Task: estimate the r²SCAN+rVV10 with HSE06 band edges result for P6/mmm NbB2(10-11) on I-42d AgGaS2(101) (remark: this method failed a lab check: a barrier's change between two metals on one substrate).
Answer: electron Schottky barrier 0.49 eV and hole Schottky barrier 1.78 eV

Task: estimate the r²SCAN with HSE06 band edges result for a film of La2Ni3 on aluminum nitride (10-10) (remark: this method failed its lab check).
Answer: electron Schottky barrier 2.75 eV and hole Schottky barrier 2.85 eV